First-principles data

[rev-vdW-DF2] MoSn2Te6 (C2/m): mean density of states in a window of roughly ±0.2 eV centred on EF = 0.626 states/eV per atom